Simulation summary

Calculations on Ca2La2Ag2SeS5 in Cm with r2SCAN yield a softest optical mode frequency at q = 0 (negative if unstable) of 26.85 cm^-1. Calculations on ordered Sn0.5Ge0.5S2 in Cmmm with HSE06 yield a softest optical mode frequency at q = 0 (negative if unstable) of -117.8 cm^-1. Calculations on OsCuAl in P4/nmm with HSE06 yield a softest optical mode frequency at q = 0 (negative if unstable) of 80.83 cm^-1. Calculations on ScGa2 in Cmcm with r2SCAN yield a softest optical mode frequency at q = 0 (negative if unstable) of 43.80 cm^-1. With r2SCAN, we obtain for Sc3In3GaN7 in R3m ((0001) plane strained biaxially by +1%, remaining dimensions unchanged) a softest optical mode frequency at q = 0 (negative if unstable) of 63.55 cm^-1, an average high-frequency dielectric constant of 8.903 and a long-wavelength index of refraction (isotropic average) of 2.984. Calculations on Zr3SSe5 in P3m1 with GFN1-xTB (tight binding) (remark: doubtful: it relaxed to a cell whose proportions differ from the given one's by over 8%) yield a softest optical mode frequency at q = 0 (negative if unstable) of 18.71 cm^-1. Calculations on HfAg5 in P4/mmm with HSE06 yield a softest optical mode frequency at q = 0 (negative if unstable) of 50.19 cm^-1. With PET-MAD-S 1.6 (machine-learned potential), we obtain for Ag4AuSn in C2 (-3.6% uniaxial strain along [001]) a softest optical mode frequency at q = 0 (negative if unstable) of 58.67 cm^-1.